First-principles data

amorphous SiO2 surface at a coverage of 4.1 Si-CH3 groups per nm², surface C atom (bonded to 3 H, and to F of the adsorbate; 1.4 Å below the adsorbate-free surface's top heavy atom) beside reacted XeF2 (split into Xe (with no bond to the surface), CH3F (with CH3 from the slab, with no bond to the surface) and F (on Si)), coverage 0.69 per nm²
functional: HSE06 ΔSCF on r2SCAN+rVV10 geometries
remark: its lab check passed, but had no case like this; one small patch, and a learned potential made the glass; other products may be lower
C 1s BE (vs. E_vac of the adsorbate-free surface, one-point calibration to experiment): 291.91 eV

pristine Ru(0001), C atom (in C2H6In; bonded to 3 H and In; one of 2 alike) of the adsorbed product of the step InMe3 → InMe2* + Me*, coverage 0.99 per nm²
functional: r2SCAN ΔSCF on r2SCAN+rVV10 geometries
remark: its lab check passed, but had no case like this; the product may have lower forms
C 1s XPS peak position on a Fermi-referenced binding-energy scale calibrated with one measured line: 282.81 eV

amorphous InGaZnO4 with 6.9 OH groups/nm², C atom (bonded to 2 H and C, and to O of the surface) of intact adsorbed C2H4, coverage 0.86 per nm²
functional: PBEsol ΔSCF on r2SCAN+rVV10 geometries
remark: its lab check passed, but had no case like this; one small patch, and a learned potential made the glass; the surface is metastable, as it has a lower form; a bond of the surface opens
C 1s BE (vs. E_vac of the adsorbate-free surface, one-point calibration to experiment): 291.04 eV

amorphous Al2O3 with 7.2 OH groups/nm², C atom (bonded to 3 H and C) of intact adsorbed MeCHO, coverage 0.90 per nm²
functional: HSE06 ΔSCF on r2SCAN+rVV10 geometries
remark: one small patch, and a learned potential made the glass; the surface is metastable, as it has a lower form; at best metastable, as a reacted form is lower; less sure, as electrons probably drifted into a level that the hole pulls down
C 1s BE (vs. E_vac of the adsorbate-free surface, one-point calibration to experiment): 291.63 eV

Si(100)-(2×1), with one H on each dimer atom, C atom (in C2H5O; bonded to 2 H, O and C) of reacted MeCHO (turned into C2H5O (with H from the slab, on Si)), coverage 0.85 per nm²
functional: HSE06 ΔSCF on r2SCAN+rVV10 geometries
remark: other products may be lower
C 1s BE (vs. E_vac of the adsorbate-free surface, one-point calibration to experiment): 290.90 eV

bare RuAl (110) substrate, C atom (bonded to 3 H and N; one of 6 alike) of intact adsorbed Sn(NMe2)4, coverage 1.00 per nm²
functional: r2SCAN ΔSCF on r2SCAN+rVV10 geometries
remark: its lab check passed, but had no case like this; partly dissociated, with a bond stretched by over 18%; at best metastable, as a reacted form is lower
C 1s XPS peak position on a Fermi-referenced binding-energy scale calibrated with one measured line: 285.08 eV

bare C54-TiSi2(001), C atom (bonded to H and 2 C, and to Ti of the surface) of intact adsorbed HfCp(NMe2)3, coverage 0.64 per nm²
functional: r2SCAN ΔSCF on r2SCAN+rVV10 geometries
remark: its lab check passed, but had no case like this; the thin slab distorts; the surface is metastable, as it has a lower form; partly dissociated, with a bond stretched by over 18%
C 1s XPS peak position on a Fermi-referenced binding-energy scale calibrated with one measured line: 284.23 eV

hydroxylated monoclinic HfO2(-111), with 2.3 terminal OH and 2.3 bridging OH per nm², C atom (bonded to O and W, and to O of the surface) of intact adsorbed W(CO)6, coverage 0.76 per nm²
functional: r2SCAN ΔSCF on r2SCAN+rVV10 geometries
remark: its lab check passed, but had no case like this; a bond of the surface opens; less sure, as electrons probably drifted into a level that the hole pulls down
C 1s BE (vs. E_vac of the adsorbate-free surface, one-point calibration to experiment): 292.25 eV